formula, functional, ES − ET [eV]
"OV⁰ in 3C-SiC with cap Sn+Sn+Sn at (+0.8, +0.8, −1.5)% strain", r2SCAN with broken-symmetry determinants, 0.17
"NV⁻ center in diamond (0.57% ¹³C) with Ge at both the cap and back sites under (+2, +2, −2)% strain", r2SCAN broken-symmetry total energies, 0.033